Calculated properties

1. siderite (iron carbonate), ε_biax = -1.6% in the (0001) plane: DFT (PBE) DOS near EF (about ±0.2 eV) 0.900 states/eV per atom, spin polarisation of the electronic states near the Fermi level -100 %, highest spin moment of any atom 3.634 μ_B, strain-induced change in total energy 3.505 meV per atom, average in-plane normal stress (+ tensile, − compressive) -3.668 GPa; vs measured: unstrained FeCO3 (calcite type, R-3c): ordered moment = 5 μB (for Fe, neutron diffraction)
2. WPI (space group P-6m2), at 4 GPa: DFT-LDA DOS near EF (about ±0.2 eV) 0.478 states/eV per atom
3. Ta2W (space group Fmmm), +1.5% uniaxial strain along [100], other dimensions held: DFT (PBEsol) DOS near EF (about ±0.2 eV) 0.929 states/eV per atom, Fermi velocity averaged over the Fermi surface 5.567 10⁵ m/s, strain-induced change in total energy 4.020 meV per atom, uniaxial normal stress (compression negative) 5.119 GPa
4. rhodium aluminide (RhAl) (space group Pm-3m), at the lattice parameters of NiAl: PBE+SOC DOS near EF (about ±0.2 eV) 0.218 states/eV per atom, Fermi velocity averaged over the Fermi surface 6.395 10⁵ m/s
5. Bi2Mg4Se (space group P4/mmm): r2SCAN+rVV10 DOS near EF (about ±0.2 eV) 0.351 states/eV per atom
6. Ti3ZrTe4P2, two-dimensional crystal: DFT (PBE) DOS near EF (about ±0.2 eV) 0.446 states/eV per atom
7. RuScLa2O6 (space group P4/mmm): DFT (PBEsol) DOS near EF (about ±0.2 eV) 0.336 states/eV per atom, spin polarisation of the electronic states near the Fermi level -22.62 %, highest spin moment of any atom 0.515 μ_B
8. Pt5Mo (space group Cm), ε_biax = +3% in the (001) plane: DFT-LDA DOS near EF (about ±0.2 eV) 0.931 states/eV per atom, strain-induced change in total energy 23.97 meV per atom, average in-plane normal stress (+ tensile, − compressive) 7.995 GPa
9. Fe3NiB4 (space group Cm), -0.5% uniaxial strain along [100]: DFT (PBE) DOS near EF (about ±0.2 eV) 0.624 states/eV per atom, spin polarisation of the electronic states near the Fermi level -20.14 %, highest spin moment of any atom 1.068 μ_B, strain-induced change in total energy 0.152 meV per atom, uniaxial normal stress (compression negative) -1.286 GPa
10. HfMoN2 (space group P-6m2), +1.5% biaxial strain in the (0001) plane: DFT (PBE) DOS near EF (about ±0.2 eV) 0.626 states/eV per atom, Fermi velocity averaged over the Fermi surface 3.033 10⁵ m/s
11. FeTaS4 (space group P-6m2): WC DOS near EF (about ±0.2 eV) 0.642 states/eV per atom, spin polarisation of the electronic states near the Fermi level -16.33 %, highest spin moment of any atom 1.495 μ_B
12. Ta2CN (space group P-6m2), -1.2% uniaxial strain along [0001]: SCAN DOS near EF (about ±0.2 eV) 0.456 states/eV per atom, Fermi velocity averaged over the Fermi surface 4.311 10⁵ m/s, strain-induced change in total energy 4.401 meV per atom, uniaxial normal stress (compression negative) -10.19 GPa